Pd4Au in Immm, +0.5% biaxial strain in the (010) plane by r²SCAN -> average volume per atom 15.5 Å³ per atom
tetragonal intermetallic PtPdSn₄ in P4/mmm, no. 123 by r²SCAN -> average volume per atom 22.8 Å³ per atom
tetragonal magnesium cobalt boride MgCo₂B₂ in I4/mmm, no. 139 by MACE-MPA-0 (machine-learned potential) -> average volume per atom 9.7 Å³ per atom
hexagonal niobium zinc carbide Nb₂ZnC in P6₃/mmc, no. 194 by r2SCAN+rVV10 -> average volume per atom 14.4 Å³ per atom
hexagonal intermetallic CaPd₂Ga₃ in P6/mmm, no. 191 by r²SCAN -> average volume per atom 17.7 Å³ per atom
monoclinic InGa₂BSb₄ in Pm, no. 6 by HSE -> average volume per atom 27.4 Å³ per atom
Mg2LaNbO6 in R3 by r2SCAN-L -> average volume per atom 11.9 Å³ per atom
Rb2LuAgCl6 in Fm-3m by HSE -> average volume per atom 30.1 Å³ per atom